DFT results

- Gd₅Lu₃O₁₂ (#24), 300 K: r2SCAN meta-GGA frequency below which heat is carried (50%) 46 cm-1, frequency below which heat is carried (90%) 105 cm-1
- Yb2Si2O7 (C2/m), at 600 K: r2SCAN meta-GGA frequency below which heat is carried (50%) 58 cm-1, frequency below which heat is carried (90%) 336 cm-1
- trechmannite AgAsS₂, 300 K: r2SCAN meta-GGA frequency below which heat is carried (50%) 21 cm-1, frequency below which heat is carried (90%) 38 cm-1
- As₄Ca₃P₂Sr₃ (#189), 600 K: r2SCAN+rVV10 frequency below which heat is carried (50%) 50 cm-1, frequency below which heat is carried (90%) 99 cm-1
- Al₅C₃N (#194), 300 K: r2SCAN meta-GGA frequency below which heat is carried (50%) 153 cm-1, frequency below which heat is carried (90%) 392 cm-1
- Ba3Y2F12 (P4/mbm), at 300 K: r2SCAN meta-GGA frequency below which heat is carried (50%) 48 cm-1, frequency below which heat is carried (90%) 358 cm-1
- half-Heusler HfPdSn (F-43m), at 600 K: r2SCAN meta-GGA frequency below which heat is carried (50%) 63 cm-1, frequency below which heat is carried (90%) 135 cm-1
- BeTe₂Zn (#8), 300 K: r2SCAN+rVV10 frequency below which heat is carried (50%) 39 cm-1, frequency below which heat is carried (90%) 94 cm-1
- Ba₃HfO₉V₂ (#5), 600 K: r2SCAN+U frequency below which heat is carried (50%) 63 cm-1, frequency below which heat is carried (90%) 231 cm-1
- EuFeO₆Te (#163), 600 K: r2SCAN+U frequency below which heat is carried (50%) 65 cm-1, frequency below which heat is carried (90%) 282 cm-1
- CuCdGaS3 (Cm), at 600 K: r2SCAN meta-GGA frequency below which heat is carried (50%) 34 cm-1, frequency below which heat is carried (90%) 68 cm-1
- perovskite DyFeO₃, 300 K: r2SCAN+U frequency below which heat is carried (50%) 61 cm-1, frequency below which heat is carried (90%) 236 cm-1
- As₂Ba₂O₅ (#14), 300 K: r2SCAN meta-GGA frequency below which heat is carried (50%) 40 cm-1, frequency below which heat is carried (90%) 127 cm-1
- AuCrS₂ (#166), 300 K: r2SCAN meta-GGA frequency below which heat is carried (50%) 60 cm-1, frequency below which heat is carried (90%) 175 cm-1
- O₄Sc₂Sr (#227), 300 K: r2SCAN meta-GGA frequency below which heat is carried (50%) 78 cm-1, frequency below which heat is carried (90%) 213 cm-1
- GaO₃Sc (#148), 600 K: r2SCAN meta-GGA frequency below which heat is carried (50%) 85 cm-1, frequency below which heat is carried (90%) 245 cm-1
- BaOSZn (#63), 600 K: r2SCAN meta-GGA frequency below which heat is carried (50%) 47 cm-1, frequency below which heat is carried (90%) 181 cm-1
- B₂BiCaO₆ (#148), 300 K: r2SCAN meta-GGA frequency below which heat is carried (50%) 60 cm-1, frequency below which heat is carried (90%) 183 cm-1
- In2Se3 (R-3c), at 600 K: r2SCAN+rVV10 frequency below which heat is carried (50%) 36 cm-1, frequency below which heat is carried (90%) 108 cm-1
- Ni₅O₆ (#12), 600 K: r2SCAN+U frequency below which heat is carried (50%) 88 cm-1, frequency below which heat is carried (90%) 220 cm-1
- Ba₃GeO₅ (#130), 300 K: r2SCAN meta-GGA frequency below which heat is carried (50%) 44 cm-1, frequency below which heat is carried (90%) 303 cm-1
- La2ThS5 (Pnma), at 600 K: r2SCAN meta-GGA frequency below which heat is carried (50%) 39 cm-1, frequency below which heat is carried (90%) 102 cm-1
- Ag2In2TeSe3 (C2), at 300 K: r2SCAN+rVV10 frequency below which heat is carried (50%) 26 cm-1, frequency below which heat is carried (90%) 83 cm-1
- 2H-MoSe2 (P63/mmc), at 600 K: r2SCAN+rVV10 frequency below which heat is carried (50%) 62 cm-1, frequency below which heat is carried (90%) 127 cm-1